Q: What does PBE+D3(BJ) give for ordered Ta$_{0.5}$Nb$_{0.5}$S$_2$ (P$\bar{3}$m1) (remark: doubtful)?
A: The density of states within about 0.4 eV of the Fermi energy is 0.640 states/eV per atom.

Task: estimate the PBE result for In$_3$Na$_5$O$_4$ (Cmmm).
Answer: density of states within about 0.4 eV of the Fermi energy 0.290 states/eV per atom

Q: What does LAK give for InWO$_3$ (Pm$\bar{3}$m) (initial symmetry R$\bar{3}$c) (remark: doubtful)?
A: The density of states within about 0.4 eV of the Fermi energy is 0.248 states/eV per atom.

Task: estimate the r²SCAN result for InHgO (Cmme).
Answer: density of states within about 0.4 eV of the Fermi energy 0.386 states/eV per atom

Task: estimate the AM05 result for ordered Ta$_{0.5}$Nb$_{0.5}$C (P3m1).
Answer: density of states within about 0.4 eV of the Fermi energy 0.326 states/eV per atom

Task: estimate the LDA result for NbW$_2$MoSe$_8$ (Pmm2) (-3% [001] uniaxial strain) (remark: doubtful).
Answer: density of states within about 0.4 eV of the Fermi energy 0.274 states/eV per atom

Q: What does LDA give for InAg3O2 (Cmme)?
A: The density of states within about 0.4 eV of the Fermi energy is 0.133 states/eV per atom.

Task: estimate the LDA result for tetragonal Sr$_3$Ru$_2$O$_7$.
Answer: density of states within about 0.4 eV of the Fermi energy 0.609 states/eV per atom, near-E$_F$ spin polarization -6.80 % and highest spin moment of any atom 0.864 μ_B